ordered Ta0.4Nb0.6 (space group Fmmm, No. 69) / DFT-PBEsol / Debye temperature from elastic wave velocities 250.4 K; vs experiment: Ta0.4Nb0.6 (alloy, Im-3m): Debye temperature 260 K
CrZnAl2 (space group I-4m2) / DFT-PBEsol / Debye temperature from elastic wave velocities 571.6 K
Ga3AlIn2N6 (space group P1, No. 1) / MACE-MPA-0 (machine-learned potential) / Debye temperature from elastic wave velocities 518.8 K
K4NiP2S8 (space group P-1) / DFT-PBEsol / Debye temperature from elastic wave velocities 196.6 K
Ir2TaMg (space group I4/mmm, No. 139) / DFT-PBEsol / Debye temperature from elastic wave velocities 362.5 K
PdCaH6 (space group R-3m, No. 166) / DFT-PBEsol / Debye temperature from elastic wave velocities 456.0 K
CdTi2N (space group Cmcm, No. 63) / DFT-PBEsol / Debye temperature from elastic wave velocities 430.2 K
RhNiAl2 (space group Pmma) / SevenNet-l3i5 (machine-learned potential) / Debye temperature from elastic wave velocities 348.8 K
CuAlS2 (space group C2) / DFT-PBEsol / Debye temperature from elastic wave velocities 259.9 K
Zr2HfMg3N6 (space group C2/m, No. 12) / MACE-MPA-0 (machine-learned potential) / Debye temperature from elastic wave velocities 621.1 K
Zn2HgCdS4 (space group P-42m, No. 111) / DFT-PBEsol / Debye temperature from elastic wave velocities 250.8 K
BeLiP (space group R-3m, No. 166) / PBEsol+D3(BJ) / Debye temperature from elastic wave velocities 749.3 K
V2W2C3 (space group Imm2) / DFT-PBEsol / Debye temperature from elastic wave velocities 618.9 K
PbAl2BaO6 (space group R-3, No. 148) / DFT-PBEsol / Debye temperature from elastic wave velocities 401.9 K
RbZnSb (space group P-6m2) / DFT-PBEsol / Debye temperature from elastic wave velocities 207.1 K
ZrW2MoSi8 (space group Pmmm) / DFT-PBEsol / Debye temperature from elastic wave velocities 624.5 K
InPd2Au (space group P4/mmm, No. 123) / DFT-r2SCAN / Debye temperature from elastic wave velocities 275.3 K
FeCrTi2 (space group Fm-3m, No. 225) / DFT-PBEsol / Debye temperature from elastic wave velocities 467.4 K
CuNi2Nb (space group P4/mmm, No. 123) / DFT-HSE06 / Debye temperature from elastic wave velocities 328.1 K
MgBa2S2Cl2 (space group I4/mmm, No. 139) / DFT-PBEsol / Debye temperature from elastic wave velocities 248.5 K
Zn3AgKSO3 (space group Cm, No. 8) / SevenNet-0 (machine-learned potential) / Debye temperature from elastic wave velocities 269.3 K
InRu2Hf (space group P4/mmm, No. 123) / DFT-PBEsol / Debye temperature from elastic wave velocities 350.9 K
AuSrP (space group P-6m2, No. 187) / DFT-PBEsol / Debye temperature from elastic wave velocities 259.5 K
TiTaCN (space group Pmn2_1, No. 31) / DFT-PBEsol / Debye temperature from elastic wave velocities 597.9 K
Ge3Si2C (space group P3m1, No. 156) / GFN1-xTB (tight binding) / Debye temperature from elastic wave velocities 264.6 K
Cu4BaAs2 (space group Cmmm, No. 65) / DFT-PBEsol / Debye temperature from elastic wave velocities 259.1 K
SbScO3 (space group R3m) / DFT-r2SCAN / Debye temperature from elastic wave velocities 374.1 K
HgAg2SiSe3Te (space group Cm, No. 8) / DFT-PBEsol / Debye temperature from elastic wave velocities 169.9 K
Ti2TaSn (space group Fm-3m) / DFT-PBEsol / Debye temperature from elastic wave velocities 290.0 K
V2Li2SeS5 (space group P1, No. 1) / MACE-MPA-0 (machine-learned potential) / Debye temperature from elastic wave velocities 170.9 K
Al3PAsSb (space group C222, No. 21) / PET-OMat-S (machine-learned potential) / Debye temperature from elastic wave velocities 366.2 K
Nb2Hf2C3N (space group Pmmm, No. 47) / DFT-PBEsol / Debye temperature from elastic wave velocities 629.2 K